DFT results

formula & symmetry & case & observed & functional & result \\
\hline
R-phase BiFeO₃ & - & - & ordered moment = 3.7 μB (perovskite, for Fe, neutron diffraction) & HISS & computed largest spacing between adjacent energy levels near the Fermi level 4.312 eV; computed HOMO-LUMO gap 4.312 eV; largest local magnetic moment (spin contribution) 4.137 μB \\
HfZr₃NbN₅ & I4mm & Se substituting for N (Se_N) (next to 4 Hf, 1 Nb and 1 Zr), 1 out of 25 & - & DFT-r2SCAN & unit-cell edge length a 3.237 Å; lattice parameter c 22.99 Å; ⟨d⟩ from the doped site to its 6 NNs 2.538 Å; relative change in mean atomic volume 2.789 % \\
Sr₂CuO₂ClI & I4mm & neutral I vacancy (V_I), 35-site supercell & - & MGGAC & near-Fermi-level density of states (DOS, window half-width ≈ 0.4 eV) 0.102 states/eV per atom \\
HfTa₂NbC₄ & Pmm2 & - & - & r2SCAN+SOC & near-Fermi-level density of states (DOS, window half-width ≈ 0.4 eV) 0.304 states/eV per atom \\